| compound | space group | method | volume [Å³ per atom] |
|---|---|---|---|
| MgSi | Cmcm, No. 63 | DFT (r2SCAN) | 18.6 |
| Tb6Co2Ga | Immm, No. 71 | DFT (r2SCAN) | 24.3 |